DFT-r2SCAN predicts that Ce2N2Se (P-3m1) has an EFG Vzz (Se) of 3.99 ×10²¹ V/m² and an EFG asymmetry parameter η at the Se site of 0.00.
DFT-r2SCAN predicts that Sc4GaBiO (Cmcm, orthorhombic) has an EFG Vzz (Ga) of -2.75 ×10²¹ V/m², an EFG asymmetry parameter η at the Ga site of 0.25, a Ga quadrupolar coupling constant CQ (absolute value) of 11.4 MHz, a max. NQR freq. (Ga) of 5.74 MHz, an EFG Vzz (Bi) of 3.82 ×10²¹ V/m² and an EFG asymmetry parameter η at the Bi site of 0.27.
DFT-r2SCAN predicts that La4Cd3In (R-3m, rhombohedral) has an EFG Vzz (In) of -0.66 ×10²¹ V/m², an EFG asymmetry parameter η at the In site of 0.00, an In quadrupolar coupling constant CQ (absolute value) of 12.3 MHz and a max. NQR freq. (In) of 2.04 MHz.
DFT-r2SCAN predicts that Ca2Sc3Ge4 (Pnma, orthorhombic) has an EFG Vzz (Ca) of 1.56 ×10²¹ V/m², an EFG asymmetry parameter η at the Ca site of 0.42, a Ca quadrupolar coupling constant CQ (absolute value) of 1.54 MHz and a max. NQR freq. (Ca) of 0.323 MHz.
DFT-r2SCAN gives YBiPuO2 (I4mm, tetragonal) an EFG Vzz (O) of -0.58 ×10²¹ V/m², an EFG asymmetry parameter η at the O site of 0.69, an O quadrupolar coupling constant CQ (absolute value) of 0.361 MHz and a max. NQR freq. (O) of 0.101 MHz.
DFT-r2SCAN gives YCuSi (P-6m2) an EFG Vzz (Y) of -1.17 ×10²¹ V/m², an EFG asymmetry parameter η at the Y site of 0.00, an EFG Vzz (Cu) of 3.71 ×10²¹ V/m², an EFG asymmetry parameter η at the Cu site of 0.00, a Cu quadrupolar coupling constant CQ (absolute value) of 19.7 MHz and a max. NQR freq. (Cu) of 9.86 MHz.
DFT-r2SCAN gives Sc2Ru3Zn (R-3m, rhombohedral) an EFG Vzz (Sc) of -0.90 ×10²¹ V/m², an EFG asymmetry parameter η at the Sc site of 0.00, a Sc quadrupolar coupling constant CQ (absolute value) of 4.80 MHz, a max. NQR freq. (Sc) of 1.03 MHz, an EFG Vzz (Ru) of -4.88 ×10²¹ V/m² and an EFG asymmetry parameter η at the Ru site of 0.75.
r²SCAN+rVV10 gives Fr2LiTaS4 (Fddd, orthorhombic) an EFG Vzz (Fr) of 16.2 ×10²¹ V/m², an EFG asymmetry parameter η at the Fr site of 0.85, an EFG Vzz (Li) of -0.04 ×10²¹ V/m², an EFG asymmetry parameter η at the Li site of 0.52, a Li quadrupolar coupling constant CQ (absolute value) of 0.039 MHz and a max. NQR freq. (Li) of 0.020 MHz.
DFT-r2SCAN predicts that CaPbTeO6 (P312) has an EFG Vzz (Te) of 2.82 ×10²¹ V/m², an EFG asymmetry parameter η at the Te site of 0.00, an EFG Vzz (O) of -10.7 ×10²¹ V/m², an EFG asymmetry parameter η at the O site of 0.92, an O quadrupolar coupling constant CQ (absolute value) of 6.62 MHz and a max. NQR freq. (O) of 1.77 MHz.
r²SCAN+rVV10 gives MgMoO4 (C2/c, monoclinic) an EFG Vzz (Mg) of 0.94 ×10²¹ V/m², an EFG asymmetry parameter η at the Mg site of 0.32, a Mg quadrupolar coupling constant CQ (absolute value) of 4.52 MHz, a max. NQR freq. (Mg) of 1.33 MHz, an EFG Vzz (Mo) of 13.2 ×10²¹ V/m² and an EFG asymmetry parameter η at the Mo site of 0.47.
DFT-r2SCAN predicts that Ba3Cu9Zn2 (Immm, orthorhombic) has an EFG Vzz (Zn) of 7.49 ×10²¹ V/m², an EFG asymmetry parameter η at the Zn site of 0.15, a Zn quadrupolar coupling constant CQ (absolute value) of 22.1 MHz and a max. NQR freq. (Zn) of 6.60 MHz.
r²SCAN+rVV10 predicts that C15H20O4S (P-1, triclinic) has an EFG Vzz (S) of -2.73 ×10²¹ V/m², an EFG asymmetry parameter η at the S site of 0.78, a S quadrupolar coupling constant CQ (absolute value) of 4.59 MHz and a max. NQR freq. (S) of 2.51 MHz.